Ti<sub>2</sub>LaKO<sub>6</sub> [C2/c]
functional: r2SCAN shifted to the HSE06 gap
refractive index at long wavelengths: 1.85
electronic permittivity: 3.43
refractive index at 589 nm: 1.89
birefringence at long wavelengths: 0.067
birefringence at 589 nm: 0.072
Abbe number: 34

Rb4Np3PuO12 [Fmmm]
functional: r2SCAN shifted to the HSE06 gap
refractive index at long wavelengths: 2.20
electronic permittivity: 4.82
refractive index at 589 nm: 2.41
birefringence at long wavelengths: 0.072
birefringence at 589 nm: 0.232
onset of direct absorption at 1 per μm: 2.36 eV

C<sub>12</sub>H<sub>10</sub>N<sub>6</sub> [P-1]
functional: r2SCAN+rVV10 shifted to the HSE06 gap
refractive index at long wavelengths: 1.88
electronic permittivity: 3.55
refractive index at 589 nm: 1.97
birefringence at long wavelengths: 0.579
birefringence at 589 nm: 0.705
Abbe number: 11

CsRbC2 [Pnma]
functional: r2SCAN shifted to the HSE06 gap
refractive index at long wavelengths: 1.70
electronic permittivity: 2.90
refractive index at 589 nm: 1.74
birefringence at long wavelengths: 0.145
birefringence at 589 nm: 0.163
Abbe number: 27